Computed values

Sn2NbS6 (space group R-3, #148), neutral tin antisite on the niobium site (Sn_Nb), 36-atom simulation cell, with respect to the elemental phases / vdW-DF (remark: doubtful: it includes the strain energy of another functional's geometry) / energy of formation 2.47 eV
In3Ga2P4Sb (space group Cm) / MACE-MPA-0 (machine-learned potential) / ΔHf -0.25 eV per atom
Ti3C2Si (space group P63/mmc) / WC / N(E) within ~0.4 eV of EF 0.313 states/eV per atom
Cu4Nb5Si4 (space group I4/m, #87), substitutional silver impurity at the copper site (Ag_Cu), sublattice concentration 1/12 / LDA / N(E) within ~0.4 eV of EF 0.350 states/eV per atom
WTa2Se2Te4 (space group P3m1, #156), neutral vacant tantalum site (Va_Ta) (site 2 of 2), supercell size: 36 atoms / HSE03 (remark: doubtful: the cells may differ in a second way, such as a distortion that only some of them made, so their differences needn't come from the stated change) / N(E) within ~0.4 eV of EF 0.333 states/eV per atom
ZnIrSr2 (space group R3m, #160), substitutional lanthanum impurity at the strontium site (La_Sr) (site 1 of 2), sublattice concentration 1/14 / BLYP / N(E) within ~0.4 eV of EF 0.564 states/eV per atom
Pd3Ti(100) slab (space group I4/mmm, #139), d_slab = 9.7 Å / PBEsol / workfunction 4.57 eV
IrZr6Te2 (space group P31m, #157) / r2SCAN / N(E) within ~0.4 eV of EF 0.630 states/eV per atom
AlB3P2As2 (space group P3m1, #156), neutral vacant arsenic site (Va_As) (3-fold site), supercell size: 32 atoms / r2SCAN / average displacement of first-nearest-neighbor atoms away from the defect site 0.857 Å / largest atomic shift in the host crystal 0.866 Å
Ag2CaSrAs2(11-20) slab (space group P-3m1, #164), d_slab = 11.1 Å / r2SCAN / mean nearest-neighbour distance 2.777 Å / geometric slab thickness excluding atomic radii 9.318 Å / shortest interatomic distance 2.555 Å
Sc5Si2Te2(100) slab (space group Cmce, #64), d_slab = 14.2 Å / HSE06 / N(E) within ~0.2 eV of EF 0.713 states/eV per atom
FeWV2 (space group Fm-3m, #225), substitutional titanium impurity at the vanadium site (Ti_V), sublattice concentration 1/16 / rev-vdW-DF2 / N(E) within ~0.4 eV of EF 0.765 states/eV per atom